Simulation summary

N12 gives WCrB (space group Immm) a mean density of states in a window of roughly ±0.4 eV centred on E_F of 0.549 states/eV per atom.
r2SCAN meta-GGA gives a Cu-on-Ru substitution in YRu₂GeP (space group No. 107) (site fraction 1/10) a lattice constant a of 4.082 angstrom, a c of 9.892 angstrom, a ⟨d⟩ from the doped site to its 4 NNs of 2.440 angstrom and a change in average atomic volume of -0.431 %.
DFT (PBEsol) gives ScAuZnAl (space group No. 216) a stiffness matrix element C44 of 58.75 GPa, a Poisson's ratio (Hill) of 0.359, a longitudinal wave velocity of the polycrystalline aggregate of 4.371 km/s, a transverse elastic wave velocity in the polycrystal of 2.052 km/s and a Debye temperature Θ_D from the average sound velocity of 269.8 K.
SOGGA gives a Hg-on-Au substitution in La₂Ni₄AuSb₃ (space group No. 115) (site fraction 1/4) a mean density of states in a window of roughly ±0.4 eV centred on E_F of 0.578 states/eV per atom.
PET-MAD-S 1.6 (machine-learned potential) predicts that AgCu (space group No. 166) has a formation enthalpy of 0.1 eV atom⁻¹.
r2SCAN+SOC gives Cd substituting for Zn in Mg2ZnO3 (space group P42/mmc) (1 in 8) an energy of substitution of 1.1 eV.
r2SCAN meta-GGA predicts that a Na-on-Sn substitution in LiNbO3-type zinc tin trioxide (space group No. 161) (site fraction 1/8) has an energy of substitution of 6.3 eV.
r2SCAN+D3(BJ) predicts that a neutral H interstitial in GaAl5P3As3 (space group Pm) (24-atom cell, from the pure elements) (remark: doubtful: it includes the strain energy of another functional's geometry) has an E_f of 1.8 eV.